Task: estimate the PET-OMat-S (machine-learned potential) result for intermetallic Fe2CoNi(001) (Cmcm) (film 6.2 angstroms in thickness).
Answer: surface energy σ 2.10 J/m^2

Q: What does DFT-LDA give for β-N4Si3(0001) (film 4.4 angstroms in thickness) (remark: doubtful: it includes the strain energy of another functional's geometry)?
A: The surface energy σ is 3.23 J/m^2.
As measured, N4Si3 (phase not stated) has a mean surface energy of 1.8 J/m² (clean powder surface).

Task: estimate the AM05 result for Ge3PbSi2(010) (Imm2) (film 18.4 angstroms in thickness) (remark: doubtful: it includes the strain energy of another functional's geometry).
Answer: surface energy σ 0.95 J/m^2

Q: What does RPBE give for a (010)-oriented surface of PbZnS2 (lead zinc sulfide) (Cm) (film 3.8 angstroms in thickness) (remark: doubtful: it includes the strain energy of another functional's geometry)?
A: The surface energy σ is -0.07 J/m^2.

Task: estimate the MACE-MPA-0 (machine-learned potential) result for the (110) surface of Hf2Ta3C5 (I4/mmm) (9.1 Å film).
Answer: surface energy σ 1.93 J/m^2

Q: What does GGA-PBEsol give for intermetallic RuCu2(001) (I4/mmm) (film 17.5 angstroms in thickness) (remark: doubtful: it includes the strain energy of another functional's geometry)?
A: The surface energy σ is 1.91 J/m^2.

Task: estimate the GGA-PBEsol result for a (111)-oriented surface of Rh2P (rhodium phosphide) (Fm-3m) (film 19.0 angstroms in thickness).
Answer: surface energy σ 1.82 J/m^2

Q: What does SevenNet-0 (machine-learned potential) give for α-quartz O2Si(0001) (P3221) (film 5.5 angstroms in thickness)?
A: The surface energy σ is 2.22 J/m^2.
When O2Si (quartz, P3121) is measured, the mean surface energy is 0.78 J/m² (powder).